First-principles data

- the gas-phase reaction ZrI4 + NH3 → ZrI3(NH2) + HI: ωB97M-V//PBE0-D3(BJ) (remark: not checked against measurements; the barrier from the reactants' complex may be much higher) apparent enthalpy barrier of the single step at 298 K, relative to infinitely separated reactants 73.3 kJ/mol, ΔG^‡ at 298 K, 1 bar for one step, referenced to isolated reactants 111 kJ/mol, ΔG^‡ at 500 K, 1 bar for one step, referenced to isolated reactants 137 kJ/mol, ΔG^‡ at 700 K, 1 bar for one step, referenced to isolated reactants 163 kJ/mol